near-interfacial O_i defect in a SiO2/Si3N4 stack, 1.5 Å inside a-Si3N4 from interface 2, Si coordination number 3 (q = +2) and 2 (q = -2) by HISS (remark: one site in one model; the glass itself may hold the carrier; includes a wider rearrangement of the stack; the defect moves or rebonds away from this site; the same calculation in HSE06 missed its lab check) -> (+2/+1) charge transition level above the VBM of amorphous Si3N4 0.15 eV, (+1/0) charge transition level above the VBM of amorphous Si3N4 0.75 eV